First-principles data

| Formula | Symmetry | Case | Method | Remark | Result |
|---|---|---|---|---|---|
| Ge2 Si2 Ti5 W1 | #65 | - | r2SCAN | - | average DOS within approximately ±0.2 eV of the Fermi level 0.724 states/eV per atom |
| Cu6 O8 Sn1 | #225 | neutral copper vacancy (VCu), cell size N_atoms = 30 | r2SCAN | - | average DOS within approximately ±0.4 eV of the Fermi level 0.420 states/eV per atom |
| Al2 Mn1 Pd1 Pt2 Ti2 | #115 | neutral platinum antisite on the palladium site (PtPd), cell size N_atoms = 32 | HSE06 | - | average DOS within approximately ±0.4 eV of the Fermi level 0.341 states/eV per atom |
| Sc3Te4 | C2/m | - | r2SCAN | - | length of lattice vector a 15.32 Å; b lattice parameter 4.138 Å; unit-cell edge length c 7.238 Å; mass density 5.281 g/cc; mean NN distance 2.915 Å; lattice angle β of the conventional cell 117.8 degrees |
| CoCu2Al4 | R-3m | - | PBEsol | - | atomic volume 13 Å³/atom |
| Co3 Cu3 Ni5 | #8 | - | AM05 | - | computed E_gap 0.0 eV |
| Rb1 S4 Tl1 Y2 (11-20) surface | #187 | 10.0 Å slab | PBEsol | - | specific surface energy 0.7 J/m² |
| In3 Zn2 (100) surface | #127 | 10.8 Å slab | HISS | doubtful: it includes the strain energy of another functional's geometry | specific surface energy 0.5 J/m² |
| trinickel boride | #63 | - | LDA | - | average DOS within approximately ±0.4 eV of the Fermi level 0.844 states/eV per atom |
| Ba1 Ga6 Mg2 | #71 | substitutional indium impurity at the gallium site (InGa) (3-fold site), substituted fraction x = 1/24 | r2SCAN | - | average DOS within approximately ±0.4 eV of the Fermi level 0.300 states/eV per atom |
| As1 Ru1 Sb1 (010) surface | #14 | 16.1 Å slab | HSE06 | - | computed Eg (direct) 0.640 eV |
| V5MoMn4 | P4/mmm | - | PET-OMat-S (machine-learned potential) | - | elastic stiffness coefficient c44 73.56 GPa; ν_VRH 0.307; vL (polycrystal) 6.727 km s⁻¹; polycrystalline transverse sound velocity 3.550 km s⁻¹; θD from elastic constants 510.2 K |
| La3ZnN | R-3c | (11-20) surface, 10.6 Å film | PBEsol | - | average DOS within approximately ±0.2 eV of the Fermi level 0.951 states/eV per atom |
| C1 Ga1 N1 Ti3 | #164 | neutral titanium vacancy (VTi) (next to 3 N), cell size N_atoms = 48 | HSE12s | - | average DOS within approximately ±0.4 eV of the Fermi level 0.284 states/eV per atom |
| Zn13Al2 | R-3m | neutral Zn vacancy (6-fold site), 30-atom cell | PBEsol | - | average DOS within approximately ±0.4 eV of the Fermi level 0.347 states/eV per atom |
| Al4 Ni2 Rh1 Ru1 | #123 | substitutional cobalt impurity at the ruthenium site (CoRu), substituted fraction x = 1/4 | TM | doubtful: it includes the strain energy of another functional's geometry | energy of substitution 0.4 eV |
| Ge2 Mg4 Pd1 Pt1 (11-20) surface | #187 | 4.4 Å slab | PBEsol | - | average DOS within approximately ±0.2 eV of the Fermi level 0.464 states/eV per atom |
| Al1 Ga3 P3 Sb1 | #160 | neutral phosphorus vacancy (VP) (next to 4 Ga), cell size N_atoms = 32 | HSE06 | - | computed HOMO-LUMO gap 0.000 eV |
| Pd1 Sn3 Sr1 | #107 | substitutional barium impurity at the strontium site (BaSr), substituted fraction x = 1/5 | optB88-vdW | doubtful: it includes the strain energy of another functional's geometry | energy of substitution -0.4 eV |
| Ni1 Rh2 Ti1 | #123 | substitutional aluminum impurity at the nickel site (AlNi), substituted fraction x = 1/8 | PBEsol | - | average DOS within approximately ±0.4 eV of the Fermi level 0.832 states/eV per atom |
| Heusler MnIr₂Ga | - | substitutional copper impurity at the manganese site (CuMn), substituted fraction x = 1/8 | r2SCAN | - | length of lattice vector a 6.039 Å; average distance from the impurity site to the 8 nearest atoms 2.599 Å; change in average atomic volume -0.299 % |
| Mn1 Te6 Ti2 | #12 | nanosheet, 1-layer slab | LDA | doubtful: it includes the strain energy of another functional's geometry | formation energy per atom -0.4 eV/atom |
| Mo1 Ni2 Si2 (100) surface | #127 | 16.8 Å slab | HISS | - | work function Φ 5.3 eV |
| Ge2 La1 Mg1 Ru2 | #99 | substitutional copper impurity at the ruthenium site (CuRu), substituted fraction x = 1/8 | HSE06 | doubtful: it includes the strain energy of another functional's geometry | energy of substitution 1.7 eV |
| Al1 Ru3 Ta4 | #123 | - | r2SCAN | - | average DOS within approximately ±0.2 eV of the Fermi level 0.820 states/eV per atom |
| Cl3 Co1 Cu1 I1 | #1 | - | HSE12 | - | net magnetization 0.7 Bohr magnetons per atom |
| Hf3 N8 W1 Y3 | #166 | - | MACE-MPA-0 (machine-learned potential) | - | elastic stiffness coefficient c44 121.7 GPa; highest Γ-point phonon frequency of the simulation cell 553.7 cm^-1; ν_VRH 0.246; vL (polycrystal) 6.248 km s⁻¹; polycrystalline transverse sound velocity 3.626 km s⁻¹; θD from elastic constants 507.0 K |
| Ag1 Na1 Se4 Y2 | #10 | neutral sodium vacancy (VNa), 32-atom host supercell, chemical potentials taken from the elemental phases | r2SCAN | - | formation energy E_f 3.2 eV |
| ordered In₀.₂Ga₀.₈N | #44 | neutral gallium vacancy (VGa) (site 2 of 2), cell size N_atoms = 30 | RS-DDH | - | computed HOMO-LUMO gap 0.953 eV; cell spin magnetic moment 3 μ_B; maximum site-projected spin moment 0.673 μ_B |
| As3 B4 P1 | #215 | - | MACE-MPA-0 (machine-learned potential) | - | atomic volume 13 Å³/atom |
| YSc2PtGa3Ge2 | Amm2 | - | HSE06 | - | average DOS within approximately ±0.4 eV of the Fermi level 0.355 states/eV per atom |
| Rh6PtGa | C2/m | neutral Pt-on-Rh antisite (next to 3 Ga, 1 Pt and 8 Rh), 32-atom cell | HSE06 | - | average DOS within approximately ±0.4 eV of the Fermi level 0.797 states/eV per atom |